crystal, system, method, remark, result
"ZrO₂:(La,F) in the polar Pca2₁ phase, 6.25% cation-site La and 3.12% anion-site F", "stress-free boundary conditions, one quasirandom Zr₃₀La₂O₆₂F₂ simulation cell, whole-cell polarization switching that swaps polar and spacer layers", DFT (LDA), not checked against measurements, "ferroelectric switching barrier 44.8 meV per formula unit; energy of the switched state relative to the initial state, with the dopant sites unchanged 32.3 meV per formula unit; half the switched polarization along c 50.5 μC/cm2"
Pca2₁ HfO₂ with Y on 3.12% and P on 3.12% of the cation sites, "unstressed, one Hf₃₀YPO₆₄ SQS, uniform polarization inversion, polar → tetragonal → reversed polar", DFT-PBEsol, not checked against measurements; probably an upper bound, ferroelectric switching barrier 26.7 meV per formula unit
wurtzite AlN co-doped with Mg (16.7% of cation sites) and Ti (16.7% of cation sites), "ε = -3% (biaxial), (0001) film, Al₃₂Mg₈Ti₈N₄₈ SQS supercell, collective wurtzite-to-wurtzite inversion via the layered-hexagonal geometry", DFT-PBEsol, not checked against measurements, "ferroelectric switching barrier 460.6 meV per formula unit; energy of the switched state relative to the initial state, with the dopant sites unchanged -0.8 meV per formula unit; half the switched polarization along c 139.6 μC/cm2"
polar orthorhombic Pca2_1 phase of HfO₂ with 12.5% of its cations replaced by Y clustered on neighbouring sites and 3.12% of its O sites vacant for charge compensation, "shift-across path via Pbcm (O crosses the cation planes), homogeneous reversal, Hf₂₈Y₄O₆₂ cell, zero stress", r²SCAN+rVV10, not checked against measurements, "ferroelectric switching barrier 180.7 meV per formula unit; energy of the switched state relative to the initial state, with the dopant sites unchanged 13.4 meV per formula unit; half the switched polarization along c 71.3 μC/cm2"
Pca2₁ HfO₂ with La on 6.25% and Nb on 6.25% of the cation sites, "(001) layer, -2% biaxial strain, one quasi-random Hf₂₈La₂Nb₂O₆₄ structure, lowest polarization-inversion path found with no constraint on the path, 32 formula units", DFT-PBEsol, not checked against measurements, ferroelectric switching barrier 29.1 meV per formula unit
wurtzite-type AlN with neodymium substituted on 4.17% of the cation sites, "fully relaxed, one Al₄₆Nd₂N₄₈ SQS, lowest unconstrained polarization switching pathway found for 48 f.u.", DFT-PBEsol, not checked against measurements, ferroelectric switching barrier 80.8 meV per formula unit
polar o-Hf₀.₂₅Zr₀.₇₅O₂ with 6.25% of the cations replaced by Sr and 3.12% of the O sites left vacant as compensation, "unstressed, one Zr₂₃Hf₇Sr₂O₆₂ SQS, uniform polarization inversion, SA-type oxygen displacement across the cation planes, Pbcm structure on the path", r²SCAN+rVV10, not checked against measurements, "ferroelectric switching barrier 123.5 meV per formula unit; energy of the switched state relative to the initial state, with the dopant sites unchanged 0.5 meV per formula unit; half the switched polarization along c 62.0 μC/cm2"
polar orthorhombic (Pca21) HfO2 with La on 12.5% of the cation sites and compensating vacancies on 3.12% of the O sites, "(111) film at 0% biaxial strain, one quasi-random Hf28La4O62 cell, uniform polarization reversal with oxygen crossing the cation planes, through Pbcm", DFT (LDA), not checked against measurements; includes an atom's hop to another site, "ferroelectric switching barrier 189.2 meV per formula unit; energy of the switched state relative to the initial state, with the dopant sites unchanged 55.6 meV per formula unit; half the switched polarization along c 75.0 μC/cm2"